Gallium at a substitutional site paired with gold at a substitutional site (GaSi–AuSi) in silicon (Si) (total magnetic moment 1 μB for q = -1 and 0 μB for q = -2) was studied in DFT-HSE06 (remark: such energies were too low in their lab check), where its vertical defect-to-conduction-band transition energy, initial charge -2 equals 0.18 eV and its E<sub>em</sub> for hole capture at q = -2 (vertical, if radiative) equals 0.96 eV.
an AbA–BcB–AbA–CaC–BcB–CaC-stacked 6-layer MoS<sub>2</sub> slab (site letters run upward through the stack, cations lowercase and anions uppercase) was studied in DFT (LDA) (remark: not checked against measurements), where its interlayer distance between the facing atomic planes of layers 1 and 2 from the bottom equals 2.889 Å, its interlayer distance between the facing atomic planes of layers 2 and 3 from the bottom equals 2.894 Å, its interlayer distance between the facing atomic planes of layers 3 and 4 from the bottom equals 2.895 Å, its interlayer distance between the facing atomic planes of layers 4 and 5 from the bottom equals 2.896 Å and its interlayer distance between the facing atomic planes of layers 5 and 6 from the bottom equals 2.892 Å.
the aqueous cleavage of the Si-Ge bond of Si(OH)2-Ge on an edge of a ten-atom cage cut from silicon and capped with H, as on a (100) face, with Si elsewhere (a cluster model of SiGe) by HF (3 further explicit waters, etchant at 1 mol/L, associative path) was studied in r²SCAN-D4/SMD//B3LYP-D4 (remark: this method missed its lab check; the change with temperature is unreliable; ωB97M-V's barriers for Ge and SiGe are far above those from measured etch rates), where its log10 of the Eyring rate constant per bond (s⁻¹) at 80 °C and 1 M etchant equals 4.3.
Within HSE06-D3(BJ)//r²SCAN+rVV10 with a CCSD(T) cluster correction, the reaction Ga(C2H5)2* → GaH(C2H5)* + C2H4(g) (β-hydride elimination; the group's β H atom goes to the Ga atom that bore the alkyl) at the two atoms of one dimer (Ge-Ga(C2H5)2 and Ge-H) on otherwise H-covered Si(001)-2×1, with its top layer of Ge (calculated in a cell of 2.36 square nanometers) (remark: not checked against measurements) is found to have an E(separated products) − E(initial state) of 1.38 eV, a reaction energy with the products still adsorbed of 0.85 eV and a desorption energy of the gas-phase product of 0.53 eV.
Within DFT-r2SCAN, an O atom (bonded to 4 In; 3.43 Å from the defect) at an O vacancy holding one H (charge -1; as H on metal; the missing O was bonded to 3 In; nearest metals In at 1.7 Å, In at 1.9 Å, In at 2.3 Å, Zn at 3.0 Å and In at 3.8 Å) in amorphous InZnO_x (In/Zn = 5/1) (remark: not checked against measurements; a learned potential made the glass; it may ionize in a larger cell; metals trap two of the electrons, and in HSE06 such forms are almost never as stable as charge +1; without the cell's charged background, about 0.2 eV higher per unit of positive charge; with the core hole its sign may differ) is found to have an initial-state ΔBE(O 1s) vs. the O mean in the defect-free film of -0.07 eV and an O 1s binding energy shift in the initial-state approximation, relative to the same atom without the defect of -0.10 eV.
Within rev-vdW-DF2, SiH<sub>3</sub> adsorbed on (112)-oriented, Si-terminated tetragonal WSi<sub>2</sub> after prior adsorption of 14.5 O atoms/nm² (1.24 nm² of surface per periodic cell) (remark: the surface itself rearranges; the layer has a lower arrangement that the search missed; may include a further rebuilding of the surface) is found to have a minimum Si-Si bond length between adsorbate and surface of 2.37 Å and a longest Si–H bond in the adsorbed species of 1.50 Å.
Within r²SCAN+rVV10, a C atom (in C10H26MoN3O; bonded to 3 H and C; one of 6 alike) of the adsorbed product of the step O-Mo(NtBu)2(NMe2)* + H2O → O-Mo(NtBu)(NHtBu)(NMe2)(OH)* (earlier: Mo(NtBu)2(NMe2)2 binds at O-H and loses NMe2 as HNMe2) on α-cristobalite SiO2(101) with 4.9 single silanols per nm² (coverage 0.61 per nm²) (remark: the product may have lower forms) is found to have a bond length d(C-H) of 1.09 Å, a bond length d(C-C) of 1.52 Å and a height above the topmost non-hydrogen atom of the adsorbate-free surface of 4.9 Å.
the aqueous oxidation of the Si-H bond of Si(CH3)3-H (a cluster model of hydrogen-rich SiC or SiCO) by HO2⁻ (3 further explicit waters, etchant at 1 mol/L, multistep oxidation) was studied in PBE0-D3(BJ)/SMD//B3LYP-D4 (remark: this method missed its lab check), where its ΔG‡ at 25 °C (maximum rise in G from the reactants or any prior minimum) equals 104.8 kJ mol⁻¹ and its log10 of the Eyring rate constant per bond (s⁻¹) at 25 °C and 1 M etchant equals -5.6.
A gallium vacancy paired with a calcium substitutional on gallium (VGa–CaGa) in beta-gallium oxide (at Ga sites with 4 O neighbors (average 1.84 Å) and 6 O neighbors (average 2.00 Å), spin moment 2 μB in the 0 charge state and 1 μB in the -1 charge state) was studied in DFT-HSE06 (remark: the same atoms are lower as another defect), where its generalized coordinate change ΔQ, charge states 0/-1 equals 2.77 amu^½ Å and its max. atomic displacement, 0/-1 equals 0.22 Å.
C on O's site next to W on Hf's site in monoclinic HfO2 (P21/c) (charge +2, on the O site with 3 Hf at 2.04 to 2.14 Å, atom: O with 1 C at 1.48 Å, 1 W at 2.14 Å and 2 Hf at 2.23 to 2.24 Å, 1.5 Å from the defect) was studied in HSE06 ΔSCF on r²SCAN geometries (remark: such values missed their lab check), where its O 1s BE shift referenced to the same crystallographic site in the pristine host equals 2.71 eV and its O 1s core-level binding energy shift relative to the average over O sites in the perfect crystal equals 2.45 eV.
Within DD-PBE0 on HSE06 geometries, a gallium vacancy paired with a manganese substitutional on gallium (VGa–MnGa) in gallium nitride (GaN) (charge +1, spin 2, about C1 symmetry, nucleus: Ga with 4 N at 1.93 to 1.96 Å, 6.11 Å from the atom with the most spin) (remark: a state with opposed spins is lower; the ground state is unsure; the isotropic part lacks core polarization) is found to have a Fermi contact term for ⁶⁹Ga of -23.2 MHz and a b(⁶⁹Ga) (axial hf term, A∥ = a + 2b) of 0.23 MHz.
Within DFT-PBEsol, a vanadium vacancy paired with the boron interstitial (Vac<sub>V</sub>–B<sub>i</sub>) in hexagonal vanadium disilicide (VSi<sub>2</sub>) (P6<sub>2</sub>22) (in a hole beside the vacant site) (remark: not checked against measurements) is found to have a formation energy relative to that of off-center B on V's site of -0.62 eV, a relative formation energy of B (most stable site = 0) under extreme V-rich conditions, at which a native defect forms at no energy cost of 4.12 eV, a relative formation energy of B (most stable site = 0) under extreme Si-rich conditions, at which a native defect forms at no energy cost of 0.00 eV and a relative formation energy of B (most stable site = 0) at chemical potentials midway between the two limits of 1.47 eV.